Calculations on La3Ag3Si2Ge in P-62m, hexagonal with DFT (r2SCAN) yield a frequency of the lowest Γ-point optical mode (negative values denote imaginary frequencies) of 75.35 cm-1.
Calculations on MnPt4Co5 in P4/m with SevenNet-0 (machine-learned potential) yield a frequency of the lowest Γ-point optical mode (negative values denote imaginary frequencies) of 53.46 cm-1.
Calculations on Sc6PtS2 in P-62m, hexagonal with DFT (PBEsol) yield a frequency of the lowest Γ-point optical mode (negative values denote imaginary frequencies) of 70.55 cm-1.
Calculations on Ti2SiN in R-3m, rhombohedral with DFT (PBEsol) yield a frequency of the lowest Γ-point optical mode (negative values denote imaginary frequencies) of 179.8 cm-1.
With rVV10, we obtain for C4Se6 in P2_1/c, monoclinic a frequency of the lowest Γ-point optical mode (negative values denote imaginary frequencies) of 36.36 cm-1.
Calculations on TiRh5 in Cmmm, orthorhombic with MACE-MPA-0 (machine-learned potential) yield a frequency of the lowest Γ-point optical mode (negative values denote imaginary frequencies) of 128.8 cm-1.
Calculations on Li5CoSeO2 in P4/mmm, tetragonal with MACE-MPA-0 (machine-learned potential) yield a frequency of the lowest Γ-point optical mode (negative values denote imaginary frequencies) of 123.2 cm-1.
Calculations on LaPtGe2Si in I4mm, tetragonal with rev-vdW-DF2 yield a frequency of the lowest Γ-point optical mode (negative values denote imaginary frequencies) of 83.32 cm-1.
With PET-OMat-S (machine-learned potential), we obtain for Pd3Ag2Sn in Cmmm a frequency of the lowest Γ-point optical mode (negative values denote imaginary frequencies) of 82.00 cm-1.
Calculations on Cu2Ga3Sn in Cmmm, orthorhombic with DFT (PBEsol) yield a frequency of the lowest Γ-point optical mode (negative values denote imaginary frequencies) of -44.91 cm-1.
With Stillinger-Weber (force field), we obtain for Zn2HgS2Te in Imm2, orthorhombic a frequency of the lowest Γ-point optical mode (negative values denote imaginary frequencies) of 71.67 cm-1.
Calculations on MnPd5Si in P4/mmm, tetragonal with MACE-MPA-0 (machine-learned potential) yield a frequency of the lowest Γ-point optical mode (negative values denote imaginary frequencies) of 84.90 cm-1.